First-principles data

Aurivillius-phase Ta2Bi2SrO9 (space group Cmc21), Er replacing Sr (Er_Sr)
functional: HSE06
distance from the Er atom to its nearest neighbour, O (charge +1): 2.34 Å
displacement of the Er atom from the lattice site (charge +1): 0.21 Å